Calculated properties

We ran DFT-r2SCAN on monoclinic Cu$_2$SiS$_3$ (space group Cc) (remark: without LO-TO splitting) and found that its maximum zone-center phonon frequency (no LO-TO splitting) is 553 1/cm.
We ran SevenNet-l3i5 (machine-learned potential) on CdI2-type palladium ditelluride (ε_[11$\bar{2}$0] = -1%, uniaxial) (remark: without LO-TO splitting) and found that its maximum zone-center phonon frequency (no LO-TO splitting) is 157 1/cm.
When trigonal GaAl$_3$N$_3$As (space group P3m1) is calculated with PET-OMAD-S (machine-learned potential) (remark: without LO-TO splitting), the maximum zone-center phonon frequency (no LO-TO splitting) is 699 1/cm.
When tetragonal barium copper oxide (BaCu$_2$O$_2$) (space group I4$_1$/amd) (pressurized to 9 GPa) is calculated with DFT-r2SCAN (remark: without LO-TO splitting), the maximum zone-center phonon frequency (no LO-TO splitting) is 643 1/cm.